Computed values

We ran DFT-HSE06 on a Se-on-O substitution (Se_O) in bixbyite indium oxide in Ia-3, no. 206 (charge +1, spin 1/2, about C1 symmetry, nucleus: In with 6 O at 2.12 to 2.25 Å, 3.51 Å from the atom with the most spin) (remark: this charge is never the stable one; the isotropic part lacks core polarization) and found that its principal ¹¹⁵In hyperfine coupling constant of smallest magnitude is -52.0 MHz, its intermediate-magnitude principal value of the ¹¹⁵In hyperfine tensor is -52.6 MHz and its ¹¹⁵In hyperfine A-tensor eigenvalue with the largest absolute value is -55.8 MHz.